Q: What does r2SCAN+rVV10 give for C$_{6}$HF$_{3}$N$_{4}$ (space group P2$_{1}$2$_{1}$2$_{1}$, no. 19)?
A: The 2p orbital population per F atom (occupied states) is 5.2 and the occupied F 2p band centre relative to the VBM is -5.53 eV.

Task: estimate the r2SCAN+rVV10 result for C$_{12}$H$_{8}$CuN$_{5}$S$_{2}$ (space group P$\bar{1}$, no. 2).
Answer: G-modulus 5.6 GPa, modulus of elasticity 14.7 GPa, Poisson's ratio ν 0.32, crystallographic density D$_{x}$ 1.82 g/cm^3, inverse volume compressibility 11.9 GPa and universal elastic anisotropy index 3.8

Task: estimate the r2SCAN meta-GGA result for Fe$_{2}$Sr$_{2}$LiN$_{3}$ (space group C2/c, no. 15).
Answer: mean-field ordering temperature 1550 K, Curie–Weiss temperature -1550 K, spin wave (SW) bandwidth W$_{SW}$ 272 meV and maximum magnon propagation speed 110 km s⁻¹

Q: What does r2SCAN+U give for VMg$_{30}$CaO$_{32}$ (space group P4/mmm, no. 123)?
A: The average electron effective mass is 0.37 m0.

Task: estimate the r2SCAN meta-GGA result for TaTi$_{3}$N (space group C2/m, no. 12).
Answer: ω$_{p}$ 2.12 eV, √⟨v_F²⟩ 2.07 ×10⁵ m/s, ρ$_{0λ}$ product 24.5 ×10⁻¹⁶ Ω m², smallest principal plasma frequency 1.58 eV, max. plasma freq. 2.42 eV and ρ × λ (best axis) 19.9 ×10⁻¹⁶ Ω m²

Task: estimate the r2SCAN meta-GGA result for Sr$_{2}$Se$_{3}$O$_{8}$ (space group P$\bar{1}$, no. 2).
Answer: bulk modulus B 31 GPa

Task: estimate the r2SCAN meta-GGA result for CdAg$_{2}$O$_{4}$ (space group I4$_{1}$/amd, no. 141).
Answer: Ag-site V$_{zz}$ -11.9 ×10²¹ V/m², (V$_{xx}$ − V$_{yy}$)/V$_{zz}$ at the Ag site 0.36, Cd-site V$_{zz}$ -6.66 ×10²¹ V/m², (V$_{xx}$ − V$_{yy}$)/V$_{zz}$ at the Cd site 0.00, O-site V$_{zz}$ -11.0 ×10²¹ V/m² and (V$_{xx}$ − V$_{yy}$)/V$_{zz}$ at the O site 0.01

Task: estimate the r2SCAN meta-GGA result for Bi$_{2}$VTi$_{6}$ (space group P$\bar{6}$2m, no. 189).
Answer: ω$_{p}$ 1.39 eV, √⟨v_F²⟩ 1.27 ×10⁵ m/s, ρ$_{0λ}$ product 34.6 ×10⁻¹⁶ Ω m², smallest principal plasma frequency 1.33 eV, max. plasma freq. 1.50 eV and ρ × λ (best axis) 28.6 ×10⁻¹⁶ Ω m²

Task: estimate the r2SCAN meta-GGA result for In$_{2}$AuPt$_{2}$MgLa$_{3}$ (space group Amm2, no. 38).
Answer: nearest-neighbour Mg–Au distance 2.74 Å, nearest-neighbour Au–In distance 2.88 Å, nearest-neighbour Mg–Pt distance 2.94 Å and nearest-neighbour La–Pt distance 3.12 Å

Task: estimate the r2SCAN meta-GGA result for MoIr2Al8 (space group Immm).
Answer: mean-field ordering temperature 225 K and Curie–Weiss temperature 225 K

Q: What does r2SCAN meta-GGA give for BaAu2As2 (space group C2/m)?
A: The average imaginary part of the interband relative permittivity (800–2500 nm) is 24.

Q: What does r2SCAN meta-GGA give for Al$_{2}$Au$_{3}$Pd (space group C2/m, no. 12)?
A: The bare Drude plasma energy is 5.97 eV, the lowest of the three principal unscreened plasma energies is 5.20 eV, the plasmonic quality factor −ε$_{1}$/ε$_{2}$ at 633 nm is 0.90, the solar absorptance of an opaque sample is 28 %, the luminous transmittance of a 10 nm thick film is 31 % and the spectral width of the indefinite-permittivity range is 0.00 eV.

Task: estimate the HSE06 hybrid DFT result for MnSb$_{3}$P$_{6}$O$_{24}$ (space group P1, no. 1).
Answer: theoretical minimum direct energy gap 3.17 eV and theoretical fundamental gap including spin–orbit effects 3.17 eV

Task: estimate the r2SCAN+U result for PrFeGe2O7 (space group P21/c).
Answer: electron density-of-states effective mass 24 m0, CB effective density of states at room temperature 3e+21 cm^-3, spacing of the two lowest conduction bands in the spin channel of the CBM 0.00 eV, m$_{h}$* 18 m0, density of states effective mass of holes 14 m0 and effective valence band density of states (300 K) 1.3e+21 cm^-3

Q: What does r2SCAN+U give for NiScTeO6 (space group P42nm)?
A: The net magnetization is 0.00 μB per atom.

Q: What does r2SCAN meta-GGA give for Al$_{6}$CuBa (space group P4/mmm, no. 123)?
A: The average Bader volume of Ba is 25.7 Å^3, the average Bader volume of Cu is 24.5 Å^3 and the average Bader volume of Al is 18.8 Å^3.

Task: estimate the r2SCAN+rVV10 result for PaNiRbTe$_{3}$ (space group P2$_{1}$/m, no. 11).
Answer: theoretical fundamental gap including spin–orbit effects 0.00 eV

Q: What does r2SCAN+rVV10 give for NiFeTe (space group P-3m1)?
A: The fractional change in magnetic moment per fractional change in volume is 0.24 and the inverse volume compressibility is 42.8 GPa.

Task: estimate the r2SCAN meta-GGA result for Zn$_{2}$PtCa (space group Cmcm, no. 63).
Answer: Ca-3d N(E$_{F}$) per eV per Ca atom 0.52, Pt-5d N(E$_{F}$) per eV per Pt atom 0.18 and Zn-3d N(E$_{F}$) per eV per Zn atom 0.007

Task: estimate the HSE06 hybrid DFT result for CsCu2PtCl8 (space group R-3).
Answer: theoretical spin-resolved band gap (one channel) 2.52 eV

Task: estimate the r2SCAN + SOC result for MgBaGeS$_{4}$ (space group P2$_{1}$/m, no. 11).
Answer: hole-band spin splitting 0.00 meV, valence-band spin-splitting coefficient α 0.00 eV Å, conduction-band spin splitting 0.00 meV and conduction-band spin-splitting coefficient α 0.00 eV Å

Q: What does r2SCAN meta-GGA give for half-Heusler SnAuMg (remark: metallic, and in good metals electrons carry most of the heat)?
A: The κ$_{e}$ (Wiedemann–Franz, 300 K) is 99 W m⁻¹ K⁻¹, the B/G is 2.64, the compressional wave velocity is 3.76 km s⁻¹, the shear wave velocity is 1.89 km s⁻¹, the mean sound velocity v$_{m}$ is 2.12 km s⁻¹, the Debye temperature is 224 K and the minimum lattice thermal conductivity κ$_{min}$ is 0.53 W m⁻¹ K⁻¹.

Q: What does HSE06 hybrid DFT give for IrLaBa$_{2}$O$_{6}$ (space group C2/m, no. 12)?
A: The theoretical minimum direct energy gap is 1.17 eV.

Q: What does r2SCAN+rVV10 give for LaSnOSe2 (space group P4/nmm)?
A: The nearest-neighbour La–O distance is 2.37 Å and the nearest-neighbour Sn–Se distance is 2.54 Å.